LDA predicts that Co substituting for Cu (next to 4 Cu, 2 Ge and 6 Zn) in Cu6Zn5Ge (P2/m) (1 in 12) (remark: doubtful: it includes the strain energy of another functional's geometry) has a substitution energy E_sub of -0.15 eV.
HSE gives GaCuHf (No. 189) a V/N of 16.1 Å3/atom.
rev-vdW-DF2 gives SnCuS3 (No. 11) a unit-cell edge length a of 6.830 Å, a b of 3.597 Å, a length of lattice vector c of 9.301 Å, a density of 4.120 g/cm3, an average nearest-neighbor distance of 2.357 Å and a conventional-cell β of 100.8 °.
r²SCAN gives In5Ba3 (No. 194) a unit-cell edge length a of 6.386 Å and a length of lattice vector c of 15.46 Å.
rev-vdW-DF2 gives a (11-20)-oriented IrCuS2 surface (No. 166) (10.7 Å film) (remark: doubtful: it includes the strain energy of another functional's geometry) a surface energy γ of 1.19 J/m^2.
MS1 predicts that N2SI2 (No. 14) has a calculated band gap Eg of 1.93 eV.
GGA-PBEsol predicts that a sulfur dopant on a nitrogen site in InTi3N (No. 65) (1 in 6) has a substitution energy E_sub of 1.80 eV.
SOGGA gives a (10-10)-oriented Bi2SbTe surface (No. 166) (8.0 Å film) an E_vac − EF of 4.26 eV.